With MS-B86bl, we obtain for CrCu5 (space group P4/mmm) (remark: not the ground state; doubtful: it includes the strain energy of another functional's geometry) a formation energy of 0.2 eV per atom. With DFT (LDA), we obtain for ZnAlBS4 (space group #82) a formation energy of -0.9 eV per atom. With WC, we obtain for LaY3O4F4 (space group #107) (remark: doubtful: it includes the strain energy of another functional's geometry) a formation energy of -3.9 eV per atom. With SCAN, we obtain for the scandium niobium selenide ScNbSe4 (space group #12) (remark: doubtful: it includes the strain energy of another functional's geometry) a formation energy of -1.1 eV per atom.